Q: What does HSE06 give for a sheet of K2O?
A: The calculated minimum direct energy gap is 1.515 eV.

Task: estimate the HSEsol result for AgGa₂PSe₂ in I-4m2, tetragonal ((001) biaxial strain, ε = +1%).
Answer: calculated minimum direct energy gap 1.127 eV